First-principles data

At the MS-PBEl level, orthorhombic ordered Ta₂.₅Nb₂.₅Mn in Pmmm (superlattice, 1/1 stacking) shows an electronic DOS in a window of about ±0.4 eV centered on the Fermi energy of 0.993 states/eV per atom.